Crystal; Symmetry; System; Functional; V/N [Å³ per atom]
hexagonal intermetallic YbHgSn; P63mc, no. 186; -1% biaxial strain in the (0001) plane; MACE-MPA-0 (machine-learned potential); 25.5
orthorhombic Y4AsBiSb2; Cmmm, no. 65; -2.4% biaxial strain in the (001) plane; optB88-vdW; 28.3